When a Zn atom (bonded to 4 O; 3.29 Å from the defect) at an O vacancy (charge +2; the missing O was bonded to 1 In and 3 Zn; nearest metals In at 2.0 Å, Zn at 2.0 Å, Zn at 2.3 Å, Zn at 3.1 Å and Zn at 3.2 Å) in amorphous InGaZnO4 of low density (4.75 g/cm³) is calculated with r2SCAN meta-GGA (remark: such values missed their lab check; a learned potential made the glass), the ⁶⁷Zn NMR quadrupolar coupling parameter C_Q is -22.2 MHz and the η (EFG) is 0.64.